Computed values

- rhombohedral YPdAuZn (R3m, no. 160): r²SCAN distance between the nearest palladium and zinc atoms 2.61 Å, distance between the nearest gold and zinc atoms 2.71 Å, distance between the nearest yttrium and palladium atoms 2.93 Å
- monoclinic CsMgVI6 (C2, no. 5): r2SCAN+U+rVV10 distance between the nearest vanadium and iodine atoms 2.76 Å, distance between the nearest magnesium and iodine atoms 2.89 Å, distance between the nearest cesium and iodine atoms 3.77 Å